First-principles data

Calculations on Mg3Sn2ZnO6 (space group P4mm) with r2SCAN meta-GGA (remark: doubtful: it includes the strain energy of another functional's geometry) yield a formation energy from the elements of -1.94 eV per atom.